With a collision-limit estimate on CCSD(T)//PBE0-D3(BJ), we obtain for the gas-phase reaction Rh(Me-amd)(C2H4)2 → Rh(C2H4)2 + Me-amd (Me-amd: N,N'-dimethylacetamidinato) (remark: not checked against measurements; the program warned about an electronic state) a log10(k∞,max/s⁻¹) at 200 °C of -18.0, a log10(k∞,max/s⁻¹) at 300 °C of -11.3 and a log10(k∞,max/s⁻¹) at 400 °C of -6.7.

With r2SCAN molecular dynamics, we obtain for the recoil ejection of Cl from the surface of Cl/NiAl(110) at a coverage of 4.3 atoms/nm² on the initially bare surface (kick along the outward normal to the Cl atom, which has 1 Cl-Ni and 1 Cl-Al bonds to the surface and is outermost, 0.92 nm² cell at 0 K, one trajectory after a recoil of 4.006 eV) a largest force drawing Cl back toward the surface of 1.77 eV/Å, an upward shift of the chlorine atom where the force is largest of 0.67 Å, a polar ejection angle θ as the Cl clears the surface of 12 degrees, an E∥ of Cl as it clears the surface of 0.04 eV, a kinetic energy of the substrate when Cl clears the surface of 0.22 eV and a max. displacement in the slab as the Cl gets clear of 0.28 Å.